crystal, space group, case, functional, remark, result
AlAs4In3, P-43m, "gallium-for-indium substitution (Ga_In), ordered structure, atoms exchanged with the bulk elements", r2SCAN+rVV10 with HSE06 band edges, not checked against measurements, formation energy with Fermi level in mid gap -0.06 eV; most stable charge with Fermi level in mid gap 0.00 e
anatase titanium dioxide, -, "arsenic-for-titanium substitution (As_Ti), atoms exchanged with reservoirs of the pure elements", HSE06, a hybrid suits this metal reservoir poorly; not checked against measurements, formation energy with Fermi level in mid gap 5.51 eV; most stable charge with Fermi level in mid gap 1 e; formation energy with Fermi level at valence band top (charge +1) 3.67 eV
alpha-gallium oxide, R-3c, "germanium-for-gallium substitution (Ge_Ga), atoms exchanged with reservoirs of the pure elements", rev-vdW-DF2 with HSE06 band edges, not checked against measurements, formation energy with Fermi level in mid gap 0.14 eV; most stable charge with Fermi level in mid gap 1 e
monoclinic ZrO2, P21/c, "In on Zr's site, with the pure elements as reservoirs", rev-vdW-DF2 with HSE06 band edges, not checked against measurements, formation energy with Fermi level in mid gap 6.29 eV; most stable charge with Fermi level in mid gap -1 e
HZO, Cmmm, "silicon-for-zirconium substitution (Si_Zr), atoms exchanged with reservoirs of the pure elements", HSE06, a hybrid suits this metal reservoir poorly; not checked against measurements, formation energy with Fermi level in mid gap 4.32 eV; most stable charge with Fermi level in mid gap 0.00 e; formation energy with Fermi level at valence band top (charge +4) 1.36 eV; formation energy with Fermi level at valence band top (charge 0) 4.32 eV
wurtzite beryllium oxide, P6_3mc, "silicon interstitial defect (Si_i), atoms exchanged with reservoirs of the pure elements", HSE06, a lower state may be missing; not checked against measurements, formation energy with Fermi level in mid gap 10.15 eV; most stable charge with Fermi level in mid gap 2 e; formation energy with Fermi level at valence band top (charge +4) -6.97 eV; formation energy with Fermi level at valence band top (charge +2) 0.58 eV; formation energy with Fermi level at valence band top (charge 0) 12.80 eV; formation energy with Fermi level at valence band top (charge -1) 19.38 eV
tetragonal BaTiO3, P4mm, "Fe on Ti's site, with the pure elements as reservoirs", HSE06, the perfect host is probably unstable at 0 K; a hybrid suits this metal reservoir poorly; not checked against measurements, formation energy with Fermi level in mid gap 5.29 eV; most stable charge with Fermi level in mid gap -1 e; formation energy with Fermi level at valence band top (charge +2) 5.38 eV; formation energy with Fermi level at valence band top (charge +1) 5.79 eV; formation energy with Fermi level at valence band top (charge -1) 6.98 eV; formation energy with Fermi level at valence band top (charge -2) 9.49 eV
tantalum(V) nitride, Cmcm, "ruthenium interstitial defect (Ru_i), atoms exchanged with reservoirs of the pure elements", r2SCAN with HSE06 band edges, a lower state may be missing; not checked against measurements, formation energy with Fermi level in mid gap 1.01 eV; most stable charge with Fermi level in mid gap 2 e
monoclinic hafnium oxide, P2_1/c, "copper-for-hafnium substitution (Cu_Hf), atoms exchanged with reservoirs of the pure elements", HSE06, a hybrid suits this metal reservoir poorly; not checked against measurements, formation energy with Fermi level in mid gap 9.28 eV; most stable charge with Fermi level in mid gap -2 e; formation energy with Fermi level at valence band top (charge +3) 10.55 eV; formation energy with Fermi level at valence band top (charge +2) 10.99 eV; formation energy with Fermi level at valence band top (charge +1) 11.59 eV; formation energy with Fermi level at valence band top (charge -1) 13.47 eV
hexagonal lanthanum oxide, -, "selenium-for-oxygen substitution (Se_O), 1a site coordinated by 6 La and 6 O, average neighbour distance 2.94 Å, with elemental reservoirs", rev-vdW-DF2 with HSE06 band edges, not checked against measurements, formation energy with Fermi level in mid gap 3.35 eV; most stable charge with Fermi level in mid gap 0.00 e
YAl3N4, Cm, "Mn-for-Y substitution, ordered structure, atoms exchanged with the bulk elements", rev-vdW-DF2 with HSE06 band edges, not checked against measurements, formation energy with Fermi level in mid gap 1.61 eV; most stable charge with Fermi level in mid gap 1 e
diamond cubic silicon, -, "substitutional barium atom (Ba_Si), atoms exchanged with reservoirs of the pure elements", r2SCAN with HSE06 band edges, not converged with the cell's size; not checked against measurements, formation energy with Fermi level in mid gap 3.54 eV; most stable charge with Fermi level in mid gap 0.00 e
B-tantalum pentoxide, -, "titanium interstitial defect (Ti_i), atoms exchanged with reservoirs of the pure elements", r2SCAN with HSE06 band edges, a lower state may be missing; not checked against measurements, formation energy with Fermi level in mid gap -6.20 eV; most stable charge with Fermi level in mid gap 4 e
α-alumina, -, "lithium interstitial defect (Li_i), atoms exchanged with reservoirs of the pure elements", HSE06, a lower state may be missing; not checked against measurements, formation energy with Fermi level in mid gap 0.12 eV; most stable charge with Fermi level in mid gap 1 e; formation energy with Fermi level at valence band top (charge +1) -3.94 eV
aluminum antimonide, F-43m, "carbon-for-antimony substitution (C_Sb), atoms exchanged with reservoirs of the pure elements", HSE06, not checked against measurements, formation energy with Fermi level in mid gap 1.84 eV; most stable charge with Fermi level in mid gap -1 e; formation energy with Fermi level at valence band top (charge -1) 2.71 eV
wurtzite GaN, P63mc, "interstitial Mn, with the pure elements as reservoirs", r2SCAN with HSE06 band edges, a lower state may be missing; not checked against measurements, formation energy with Fermi level in mid gap 3.84 eV; most stable charge with Fermi level in mid gap 2 e
β-Si3N4, P63/m, "Br on N's site, on the 2c site with 3 Si neighbours at a mean 1.73 Å, with the pure elements as reservoirs", rev-vdW-DF2 with HSE06 band edges, not converged with the cell's size; not checked against measurements, formation energy with Fermi level in mid gap 7.20 eV; most stable charge with Fermi level in mid gap 0.00 e
Al7InN8, Cm, "iron interstitial defect (Fe_i), ordered structure, atoms exchanged with the bulk elements", r2SCAN with HSE06 band edges, a lower state may be missing; not checked against measurements, formation energy with Fermi level in mid gap 4.82 eV; most stable charge with Fermi level in mid gap 2 e
wurtzite cadmium sulfide, -, "zirconium-for-cadmium substitution (Zr_Cd), atoms exchanged with reservoirs of the pure elements", r2SCAN+rVV10 with HSE06 band edges, not checked against measurements, formation energy with Fermi level in mid gap -2.05 eV; most stable charge with Fermi level in mid gap 2 e
rhombohedral yttrium oxyfluoride, R-3m, "sodium interstitial defect (Na_i), atoms exchanged with reservoirs of the pure elements", rev-vdW-DF2 with HSE06 band edges, a lower state may be missing; not checked against measurements, formation energy with Fermi level in mid gap 0.43 eV; most stable charge with Fermi level in mid gap 1 e
zincblende silicon carbide, -, "hydrogen interstitial defect (H_i), atoms exchanged with reservoirs of the pure elements", r2SCAN with HSE06 band edges, not checked against measurements, formation energy with Fermi level in mid gap 1.68 eV; most stable charge with Fermi level in mid gap 1 e
α-tin monoxide, -, "rhodium-for-tin substitution (Rh_Sn), atoms exchanged with reservoirs of the pure elements", rev-vdW-DF2 with HSE06 band edges, an unsure finite-size correction; not checked against measurements, formation energy with Fermi level in mid gap 3.02 eV; most stable charge with Fermi level in mid gap -1 e
2H-molybdenum disulfide, P6_3/mmc, "bismuth-for-sulfur substitution (Bi_S), atoms exchanged with reservoirs of the pure elements", r2SCAN+rVV10 with HSE06 band edges, not converged with the cell's size; not checked against measurements, formation energy with Fermi level in mid gap 2.33 eV; most stable charge with Fermi level in mid gap -1 e
C, Fd-3m, "W on C's site, with the pure elements as reservoirs", r2SCAN with HSE06 band edges, not converged with the cell's size; not checked against measurements, formation energy with Fermi level in mid gap 13.54 eV; most stable charge with Fermi level in mid gap 0.00 e